Simulation summary

We ran r2SCAN on VRh5Ga4 (Cmmm) and found that its distance between the nearest rhodium and gallium atoms is 2.55 Å and its distance between the nearest vanadium and rhodium atoms is 2.66 Å.
We ran r2SCAN+rVV10 on Rb2Nd2PaS6 (C2/m) and found that its electron effective mass is 1.30 mₑ.